When zincblende BeTe is calculated with a symmetry test for polarity (on r2SCAN+rVV10's structure), the ideal switching field is 0 MV/cm.
When CdBeS2 (I-42d) is calculated with a symmetry test for polarity (on r2SCAN's structure), the ideal switching field is 0 MV/cm.